Computed values

Q: What does DFT (LDA) give for parallel-aligned 2L InSe under interlayer sliding from AbbA-BccB to AbbA-CaaC stacking (under a normal load of 2 GPa, stacking sequence read from the bottom, uppercase = anion) (remark: not checked against measurements)?
A: The lattice constant (fixed at the lone layer's) is 3.951 Å, the change in the electrostatic potential step (vacuum above minus below) is 42.4 mV, the switchable 2D polarization (half the magnitude of the change in the vertical dipole per area) is 0.188 pC/m, the sliding barrier is 46.13 meV per unit cell, the sliding barrier per area is 3.412 meV/Å² and the peak interlayer shear stress is 750 MPa.

Q: What does rev-vdW-DF2 give for a 5-layer stack of WSe2 in AbA BcB AbA BaB CbC stacking (stacking order: bottom → top, anions: uppercase) (remark: not checked against measurements)?
A: The lattice constant (fixed at the lone layer's) is 3.299 Å, the interlayer binding energy (per interface) is 22.64 meV/Å², the electrostatic potential step (vacuum above minus below) is 53.3 mV and the out-of-plane 2D polarization (positive upward) is 0.472 pC/m.

Task: estimate the DFT-r2SCAN result for an α-In2Se3-type monolayer of In2S3 (relaxed from a polar start, fourfold metal below and sixfold above) (remark: not checked against measurements; another form is lower than the polar one).
Answer: lattice constant 3.889 Å, thickness between its outer atomic planes 6.35 Å, height of the middle anion above the metals' mean 0.378 Å, out-of-plane 2D polarization (positive upward) -14.35 pC/m and electrostatic potential step (vacuum above minus below) -1.621 V

Task: estimate the r2SCAN+rVV10 result for a parallel bilayer of BN sliding from Ab Bc to Ab Ca stacking (at +4% biaxial strain, sites lettered from the bottom, anions in capitals) (remark: not checked against measurements).
Answer: lattice constant (fixed at the lone layer's with this strain) 2.598 Å, change in the electrostatic potential step (vacuum above minus below) -283.2 mV, switchable 2D polarization (half the magnitude of the change in the vertical dipole per area) 1.254 pC/m, interlayer binding energy 18.79 meV/Å², sliding barrier 5.38 meV per unit cell and sliding barrier per area 0.920 meV/Å²

Q: What does r2SCAN+rVV10 give for a 4-layer-thick WS2 film with an AbA/CaC/AbA/BaB layer sequence (stacking order: bottom → top, anions: uppercase)?
A: The lattice constant (fixed at the lone layer's) is 3.173 Å.

Task: estimate the DFT (LDA) result for a parallel bilayer of MoSe2 sliding from AbA BcB to AbA CaC stacking (at -4% biaxial strain, sites lettered from the bottom, anions in capitals) (remark: not checked against measurements).
Answer: lattice constant (fixed at the lone layer's with this strain) 3.114 Å, change in the electrostatic potential step (vacuum above minus below) 94.1 mV, switchable 2D polarization (half the magnitude of the change in the vertical dipole per area) 0.416 pC/m, sliding barrier 15.90 meV per unit cell, sliding barrier per area 1.892 meV/Å² and peak interlayer shear stress 537 MPa

Task: estimate the r2SCAN+rVV10 result for bilayer WS2 on monolayer MoS2 with the bottom-to-top stacking sequence AbA/CaC/AcA (atomic planes listed from the bottom, A/B/C for anions, layers strained to share one in-plane unit cell) (remark: not checked against measurements).
Answer: lattice constant 3.173 Å, biaxial strain of the MoS2 layer 0.05 %, biaxial strain of the WS2 layer -0.02 %, interlayer binding energy (per interface) 22.19 meV/Å², electrostatic potential step (vacuum above minus below) 87.1 mV and out-of-plane 2D polarization (positive upward) 0.771 pC/m

Task: estimate the optB86b-vdW result for a bilayer of α-In2Se3 (fourfold side down) sliding from AbBcA BaAcB to AbBcA CbBaC stacking (stacking order: bottom → top, anions: uppercase) (remark: not checked against measurements; a layer's own planes slip at some shifts, so it may keep its form only by symmetry).
Answer: lattice constant (fixed at the lone layer's) 4.047 Å

Task: estimate the DFT (LDA) result for few-layer MoS2 (N = 3) with AbA CaC AcA stacking order (stacking order: bottom → top, anions: uppercase) (remark: not checked against measurements).
Answer: lattice constant (fixed at the lone layer's) 3.120 Å, electrostatic potential step (vacuum above minus below) 83.4 mV and out-of-plane 2D polarization (positive upward) 0.738 pC/m

Task: estimate the rev-vdW-DF2 result for a stack of WSe2, MoSe2 and WSe2 (bottom to top) in AbA BcB CbC stacking (sites lettered from the bottom, anions in capitals, strained to a common lattice) (remark: not checked against measurements).
Answer: lattice constant 3.297 Å, interlayer binding energy (per interface) 22.83 meV/Å², electrostatic potential step (vacuum above minus below) -54.8 mV and out-of-plane 2D polarization (positive upward) -0.485 pC/m

Q: What does rev-vdW-DF2 give for a parallel bilayer of H-MoTe2 sliding from AbA BcB to AbA CaC stacking (at +1% biaxial strain, sites lettered from the bottom, anions in capitals) (remark: not checked against measurements)?
A: The lattice constant (fixed at the lone layer's with this strain) is 3.558 Å, the change in the electrostatic potential step (vacuum above minus below) is 127.1 mV, the switchable 2D polarization (half the magnitude of the change in the vertical dipole per area) is 0.563 pC/m, the 2D elastic constant C11 of one layer is 81.9 N/m and the 2D elastic constant C12 of one layer is 18.7 N/m.